r²SCAN run on monoclinic Hg5S3Te2 (space group Cm), neutral vacancy on the S sublattice (site 2 of 3), 30-atom cell finished: mean outward relaxation of the nearest neighbours around the defect = -0.119 Å, maximum displacement of a host atom from its unrelaxed position = 2.308 Å
PBE run on monoclinic SrAg4CdO4 (space group C2), neutral vacancy on the Ag sublattice (site 1 of 2), 30-atom cell finished: mean outward relaxation of the nearest neighbours around the defect = 0.294 Å, maximum displacement of a host atom from its unrelaxed position = 0.707 Å